{"formula": "O at the asymmetric 35.4° grain boundary (1 -4 1)/(-11 -4 5) (Σ27) in bcc Mo", "case": "lowest arrangement found, 6.33 solute atoms per nm²", "xc": "LAK + Landauer transport", "remark": "the same calculation in r2SCAN missed its lab check on pure metals' clean boundaries; the solute changed the boundary's structure", "additional specific resistance due to the solute [fΩ m²]": 0.299, "area-specific resistance [fΩ m²]": 1.30, "mean electron reflectivity seen from the (1 -4 1) grain [%]": 60.7, "mean electron reflectivity seen from the (-11 -4 5) grain [%]": 60.0, "area-normalized Landauer conductance [×10¹⁵ S/m²]": 0.4659}